Calculated properties

Within DFT-r2SCAN, AcK2Se4Y (P2/m) is found to have an atomic volume of 32 Å^3/atom. Within DFT-r2SCAN, F6KRh (R-3) (under 15 GPa pressure) is found to have an atomic volume of 11 Å^3/atom. Within DFT-r2SCAN, Al2As7Ga2In3 (I-4m2) is found to have an atomic volume of 25 Å^3/atom. KSe2Tl (I4/mcm) was studied in DFT-PBEsol, where its atomic volume equals 28 Å^3/atom. Sr4GeSeI2 (P2/m) was studied in DFT-r2SCAN, where its atomic volume equals 37 Å^3/atom. BaGe3Pd (I4mm) was studied in SCAN, where its atomic volume equals 21 Å^3/atom. Within DFT-r2SCAN, Al3Ir2Sc (P6/mmm) is found to have an atomic volume of 16 Å^3/atom. Within DFT-r2SCAN, GaAl2As3 (Imm2) (at 2 GPa) is found to have an atomic volume of 22 Å^3/atom. ScIn3Se6 (R3m) was studied in DFT (LDA), where its atomic volume equals 24 Å^3/atom. Within DFT-PBEsol, C5CrMoSi3 (R3m) is found to have an atomic volume of 11 Å^3/atom. Hg3SSeTe (P21) was studied in optPBE-vdW, where its atomic volume equals 32 Å^3/atom. Within MACE-MPA-0 (machine-learned potential), InZn2Zr (I-4m2) is found to have an atomic volume of 19 Å^3/atom. Within DFT-PBEsol, Al2Ga2SrY (Imm2) is found to have an atomic volume of 21 Å^3/atom. Within rev-vdW-DF2, Ge3S4Se2 (C2/m) is found to have an atomic volume of 21 Å^3/atom. Within DFT-PBEsol, Ba4Mg3ZnAl2 (Cm) is found to have an atomic volume of 32 Å^3/atom. NiPtRuW (Pmmm) was studied in DFT-r2SCAN, where its atomic volume equals 14 Å^3/atom.